Calculated properties

When wurtzite GaN with Mg on 25% of the cation sites and Sn on 25% of the cation sites (stress-free, one quasi-random Ga24Mg12Sn12N48 cell) is calculated with hybrid DFT (HSE06) (remark: not checked against measurements), the stiffened longitudinal acoustic velocity along c is 7.33 km s⁻¹.
When w-AlN:(Ca,O) with Ca substituting 4.17% of cations and O substituting 4.17% of anions (zero stress, one Al₄₆Ca₂N₄₆O₂ special quasirandom structure (SQS)) is calculated with hybrid DFT (HSE06), the stiffened longitudinal acoustic velocity along c is 10.73 km s⁻¹.
We ran DFT (LDA) on wurtzite AlN with Hf on 12.5% of the cation sites and compensating vacancies on 4.17% of the cation sites (stress-free, one quasi-random Al40Hf6N48 cell) and found that its stiffened longitudinal acoustic velocity along c is 8.16 km s⁻¹.
When wurtzite Al0.75Sc0.25N with Mg on 8.33% of the cation sites and Zr on 8.33% of the cation sites (stress-free, one quasi-random Al28Sc12Zr4Mg4N48 cell) is calculated with DFT (LDA), the stiffened longitudinal acoustic velocity along c is 8.05 km s⁻¹.
We ran DFT (PBEsol) on silicon-doped wurtzite Al₀.₆₇Sc₀.₃₃N (6.25% of the cation sites) with 2.08% compensating cation vacancies (zero stress, one Al₂₈Sc₁₆Si₃N₄₈ special quasirandom structure (SQS)) and found that its stiffened longitudinal acoustic velocity along c is 8.30 km s⁻¹.
When wurtzite-structure Al₀.₆₇Sc₀.₃₃N with 16.7% of its cation sites occupied by Y (zero stress, one Al₂₄Sc₁₆Y₈N₄₈ special quasirandom structure (SQS)) is calculated with DFT (LDA), the stiffened longitudinal acoustic velocity along c is 7.60 km s⁻¹.
When wurtzite-structure AlN containing 16.7 at.% magnesium and 8.33 at.% tantalum relative to total cations ((0001) film, -3% biaxial strain, one Al₃₆Mg₈Ta₄N₄₈ SQS) is calculated with r2SCAN+rVV10 (remark: not checked against measurements), the stiffened longitudinal acoustic velocity along c is 9.58 km s⁻¹.
We ran DFT (PBEsol) on wurtzite AlN with Zn on 4.17% of the cation sites and O on 4.17% of the anion sites (stress-free, one quasi-random Al46Zn2N46O2 cell) and found that its stiffened longitudinal acoustic velocity along c is 10.56 km s⁻¹.
We ran DFT (r2SCAN) on wurtzite GaN with Mg on 25% of the cation sites and Zr on 25% of the cation sites (stress-free, one quasi-random Ga24Mg12Zr12N48 cell) (remark: not checked against measurements) and found that its stiffened longitudinal acoustic velocity along c is 6.62 km s⁻¹.
We ran r2SCAN+rVV10 on wurtzite-structure ZnO with 16.7% of its cation sites occupied by Mg ((0001) film, -1% biaxial strain, one Zn₄₀Mg₈O₄₈ SQS) (remark: not checked against measurements) and found that its stiffened longitudinal acoustic velocity along c is 6.89 km s⁻¹.
We ran hybrid DFT (HSE06) on wurtzite-structure AlN with 12.5% of its cation sites occupied by B (zero stress, one Al₄₂B₆N₄₈ special quasirandom structure (SQS)) and found that its stiffened longitudinal acoustic velocity along c is 11.33 km s⁻¹.
We ran r2SCAN+rVV10 on wurtzite-structure AlN containing 8.33 at.% calcium and 8.33 at.% silicon relative to total cations ((0001) film, 0% biaxial strain, one Al₄₀Ca₄Si₄N₄₈ SQS) (remark: not checked against measurements) and found that its stiffened longitudinal acoustic velocity along c is 10.50 km s⁻¹.